First-principles data

- Rb2O2H2SeCl4 (Cmc2_1): DFT-r2SCAN phonon free energy at 50 K 80 meV/atom, phonon free energy at 100 K 74 meV/atom, phonon free energy at 200 K 52 meV/atom, phonon free energy at 298 K 21 meV/atom, phonon free energy at 600 K -115 meV/atom, phonon free energy at 1000 K -348 meV/atom
- KUO3I (P2_1/m): DFT-r2SCAN phonon free energy at 50 K 45 meV/atom, phonon free energy at 100 K 40 meV/atom, phonon free energy at 200 K 20 meV/atom, phonon free energy at 298 K -10 meV/atom, phonon free energy at 600 K -141 meV/atom, phonon free energy at 1000 K -372 meV/atom
- scandium titanium nitride Sc5Ti3N8 (R-3m): DFT-r2SCAN phonon free energy at 50 K 73 meV/atom, phonon free energy at 100 K 73 meV/atom, phonon free energy at 200 K 67 meV/atom, phonon free energy at 298 K 56 meV/atom, phonon free energy at 600 K -15 meV/atom, phonon free energy at 1000 K -163 meV/atom
- BaBe(PO4)F (Cc): DFT-r2SCAN phonon free energy at 50 K 89 meV/atom, phonon free energy at 100 K 87 meV/atom, phonon free energy at 200 K 77 meV/atom, phonon free energy at 298 K 62 meV/atom, phonon free energy at 600 K -18 meV/atom, phonon free energy at 1000 K -175 meV/atom
- KNO2 (P21/c): DFT-r2SCAN phonon free energy at 50 K 70 meV/atom, phonon free energy at 100 K 65 meV/atom, phonon free energy at 200 K 45 meV/atom, phonon free energy at 298 K 17 meV/atom, phonon free energy at 600 K -107 meV/atom, phonon free energy at 1000 K -323 meV/atom
- ThCr2Si2-type LaCo2Si2 (I4/mmm): DFT-r2SCAN phonon free energy at 50 K 42 meV/atom, phonon free energy at 100 K 40 meV/atom, phonon free energy at 200 K 26 meV/atom, phonon free energy at 298 K 3 meV/atom, phonon free energy at 600 K -110 meV/atom, phonon free energy at 1000 K -318 meV/atom
- delafossite LuAgO2: DFT-r2SCAN phonon free energy at 50 K 50 meV/atom, phonon free energy at 100 K 46 meV/atom, phonon free energy at 200 K 29 meV/atom, phonon free energy at 298 K 4 meV/atom, phonon free energy at 600 K -112 meV/atom, phonon free energy at 1000 K -323 meV/atom
- dolomite-type BaTi(BO3)2 (R-3): DFT-r2SCAN phonon free energy at 50 K 94 meV/atom, phonon free energy at 100 K 92 meV/atom, phonon free energy at 200 K 83 meV/atom, phonon free energy at 298 K 68 meV/atom, phonon free energy at 600 K -11 meV/atom, phonon free energy at 1000 K -165 meV/atom